DFT results

At the HLE17 level, a sheet of VPt$_{3}$S$_{4}$Se$_{4}$ (remark: doubtful) shows an E$_{vac}$ − E$_{VBM}$ of 7.21 eV.

According to r2SCAN+D4, the CdInPSe (11-20) surface (space group R3m) (8.4 Å film) has an E$_{vac}$ − E$_{VBM}$ of 5.74 eV.

At the DFT-LDA level, a sheet of CdSbO$_{2}$F (space group P2$_{1}$/m) (2 layers) shows an E$_{vac}$ − E$_{VBM}$ of 6.40 eV.

According to HISS, a (11-20) film of RbScS2 (about 10 Å thick) has an E$_{vac}$ − E$_{VBM}$ of 5.11 eV.

At the r2SCAN+rVV10 level, a sheet of W2SnS5Te (space group Cm) (2 layers) (remark: doubtful) shows an E$_{vac}$ − E$_{VBM}$ of 5.96 eV.

At the r2SCAN+D4 level, a (001) slab of sodium copper trifluoride (NaCuF$_{3}$) (space group Pnma) (5.4 Å film) shows an E$_{vac}$ − E$_{VBM}$ of 6.55 eV.

According to GGA-PBEsol, the Cs$_{2}$AuCuSe$_{2}$ (010) surface (space group C2/m) (5.4 Å film) has an E$_{vac}$ − E$_{VBM}$ of 2.15 eV.

According to HSE, the InAl$_{4}$As$_{4}$Sb (11-20) surface (space group R3m) (8.3 Å film) has an E$_{vac}$ − E$_{VBM}$ of 5.55 eV.

At the HSE level, a sheet of ordered WS$_{1.5}$Te$_{0.5}$ (remark: doubtful) shows an E$_{vac}$ − E$_{VBM}$ of 6.23 eV.

At the r2SCAN+rVV10 level, the CuZnGaSe$_{3}$ (010) surface (space group Cm) (7.9 Å film) shows an E$_{vac}$ − E$_{VBM}$ of 5.32 eV.

According to HSE12s, the InSbSe$_{2}$ (10-10) surface (space group R-3m) (9.6 Å film) has an E$_{vac}$ − E$_{VBM}$ of 4.46 eV.

According to optB86b-vdW, the (11-20) surface of RbHS (space group R3m) (10.3 Å film) has an E$_{vac}$ − E$_{VBM}$ of 4.77 eV.

According to GGA-PBEsol, a sheet of In$_{2}$PbF$_{4}$ has an E$_{vac}$ − E$_{VBM}$ of 5.29 eV.

According to GGA-PBEsol, the (110) surface of CdSbO2Cl (space group P21/m) (13.2 Å film) has an E$_{vac}$ − E$_{VBM}$ of 6.33 eV.

At the DFT-LDA level, a (010) film of Cs$_{2}$HOCl (about 9 Å thick (on the ordered crystal's own axes)) shows an E$_{vac}$ − E$_{VBM}$ of 4.91 eV.

At the HLE16 level, the GaAl$_{2}$P$_{2}$Sb (100) surface (space group I-4m2) (10.0 Å film) shows an E$_{vac}$ − E$_{VBM}$ of 6.08 eV.

According to r²SCAN, the GaAl$_{2}$P$_{3}$ (110) surface (space group C222$_{1}$) (15.5 Å film) has an E$_{vac}$ − E$_{VBM}$ of 5.78 eV.

At the GGA-PBEsol level, the Cs$_{2}$K$_{2}$CdP$_{2}$ (11-20) surface (space group R-3m) (14.4 Å film) shows an E$_{vac}$ − E$_{VBM}$ of 2.68 eV.

At the HISS level, the Y$_{5}$CN$_{4}$ (11-20) surface (space group R-3m) (3.4 Å film) (remark: doubtful: the k-points may have missed a band edge, or a crossing of bands) shows an E$_{vac}$ − E$_{VBM}$ of 2.78 eV.

At the GGA-PBEsol level, the InHBr (001) surface (space group C2/m) (17.9 Å film) shows an E$_{vac}$ − E$_{VBM}$ of 5.12 eV.

At the GGA-PBEsol level, the SnGe$_{2}$ (110) surface (space group Imma) (9.9 Å film, hydrogen-capped) shows an E$_{vac}$ − E$_{VBM}$ of 4.63 eV.

According to HSE, the (11-20) surface of SnHgS2 (space group P-3m1) (3.6 Å film) has an E$_{vac}$ − E$_{VBM}$ of 5.77 eV.

According to HSE, a (010) film of BeZnS$_{2}$ (about 12 Å thick ({10-10} on the underlying hexagonal axes)) has an E$_{vac}$ − E$_{VBM}$ of 6.66 eV.

At the vdW-DF-C09 level, the (100) surface of RbAgO2 (space group C2/c) (16.3 Å film) shows an E$_{vac}$ − E$_{VBM}$ of 4.80 eV.